Calculated properties

## gaseous Rh(O)H2, name: dihydridooxorhodium
ωB97M-V//ωB97X-D3(BJ) results
multiplicity of the most stable spin state: 2

## gaseous MoCl3(OEt), name: trichloro(ethoxo)molybdenum
ωB97M-V//ωB97X-D3(BJ) results
multiplicity of the most stable spin state: 3

## gaseous [AgEt]2
ωB97M-V//PBE0-D3(BJ) results
multiplicity (2S + 1) of the ground state: 1

## gaseous Mo(NtBu)2(NMe2)⁻, anion of: bis(tert-butylimido)(dimethylamido)molybdenum
ωB97M-V//ωB97X-D3(BJ) results
multiplicity of the most stable spin state: 1

## gaseous MoCl(NH2), name: amidochloromolybdenum
ωB97M-V//ωB97X-D3(BJ) results
multiplicity of the most stable spin state: 5

## gaseous Co(OH)⁻, anion of: hydroxocobalt
ωB97M-V//ωB97X-D3(BJ) results
multiplicity of the most stable spin state: 4

## gaseous BH(CO)⁻, anion of: carbonylhydridoboron
ωB97M-V//ωB97X-D3(BJ) results
multiplicity of the most stable spin state: 2

## gaseous Zr(OH), name: hydroxozirconium
ωB97M-V//ωB97X-D3(BJ) results
multiplicity of the most stable spin state: 2